DFT results

La₂Ni₃ contact on SiGe(100) by r2SCAN with HSE06 band edges (remark: this method failed its lab check) -> electron injection barrier 0.46 eV, hole injection barrier 0.58 eV
cubic BeTe(110)/orthorhombic LaOS(111) junction by r2SCAN+rVV10 -> work of separation W_sep 0.39 J m⁻², shortest nearest-neighbour distance across the interface 2.07 angstrom, interfacial dipole energy 0.92 eV
hexagonal NbN(101̄0)/rhombohedral RbNdSe₂(101̄4) junction by r2SCAN+rVV10 (remark: this method failed a lab check: work of separation) -> work of separation W_sep 0.47 J m⁻²
cubic YPt₃(111)/trigonal SnS₂(0001) junction by r2SCAN+rVV10 (remark: this method failed a lab check: work of separation) -> work of separation W_sep 1.39 J m⁻²
Ce(111) on TiSi2(111) (C54 structure) by r2SCAN+rVV10 (remark: this method failed its lab check) -> work of separation W_sep 2.90 J m⁻², work of adhesion (capped at twice the metal surface energy) 2.87 J m⁻², contact angle 0 deg
VIr₃ contact on AlGaN₂(0001̄) by r2SCAN -> interfacial energy 2.32 J m⁻²
PbZrO₃/BaZrO₃ heterostructure (substrate: BaZrO₃(001)) by a dielectric-dependent hybrid with spin–orbit coupling -> valence-band offset (PbZrO₃ minus BaZrO₃) 0.922 eV, calculated band gap of PbZrO₃ 2.961 eV, calculated band gap of BaZrO₃ 5.163 eV
W on BeTe(110) by r2SCAN with HSE06 band edges (remark: this method failed a lab check: a barrier's change between two contacts on one III–V crystal; this method failed a lab check: a barrier's change between two nitrides or other such compounds on Si or Ge) -> electron injection barrier 1.41 eV, hole injection barrier 1.00 eV